## GaN(101̄0) with all Ga on-top sites singly occupied by NH₂ and all N on-top sites by H, band of the free N-H stretch of hydrogen-bonded NH2 bonded to Ga (one mode per cell) at the reacting site after the step N-H* + HfCl4 → N-HfCl3* + HCl, 1.0 nm² supercell
r²SCAN+rVV10 results
remark: the product may have lower forms
harmonic wavenumber: 3508 cm-1
harmonic wavenumber with D in place of H: 2568 cm-1

## α-cristobalite SiO2(101) with 4.9 single silanols per nm², band of the Si-O stretch of OH bonded to Si (mixed with the bend of OH bonded to Si; motion of the slab's own bonds; 5 modes per cell) at the reacting site before the step O-SiMe3* + AlMe3 → O-AlMe2* + SiMe4 (earlier: SiMe3(NMe2) binds at O-H and loses NMe2 as HNMe2), 1.6 nm² cell
PBEsol results
remark: such values missed their lab check in r2SCAN+rVV10
harmonic wavenumber (intensity-weighted mean): 903 cm-1

## otherwise H-passivated Si(001)-(2×1) surface, band of the antisymmetric deformation of SiH3 bonded to Si (2 modes per cell) at the reacting site after the step SiH3CH3(g) → SiH3* + CH3* (at the two atoms of one dimer (bare Si and bare Si)), 2.4 nm² supercell
rev-vdW-DF2 results
remark: the product may have lower forms
harmonic wavenumber (intensity-weighted mean): 906 cm-1

## β-Si₃N₄(0001) with 6.0 NH₂/nm² and 6.0 NH/nm², band of the Si-N stretch of NH2 bonded to Si (one mode per cell) at the reacting site after the step N-H* + SiMe2(NMe2)2 → N-SiMe(NMe2)2* + CH4, 1.5 nm² supercell
rev-vdW-DF2 results
remark: such values missed their lab check in r2SCAN+rVV10; the product may have lower forms
harmonic wavenumber: 824 cm-1